Calculated properties

rev-vdW-DF2 predicts that the reaction Mo(CH2CHCH2)Cp(CO)2* → MoCp(CO)2* + CH2CHCH2* on Mo(321) precovered with 10.8 H per nm² (slab area 1.67 × 10⁻¹⁴ cm² per cell) has a Mo-C distance in the transition state (breaking bond) of 3.39 Å, a magnitude of the transition state's imaginary frequency (rigid slab) of 37 cm-1, a net Bader charge on the adsorbate in the transition state of -2.09 e and a zero-point correction to the forward barrier of 0.11 eV.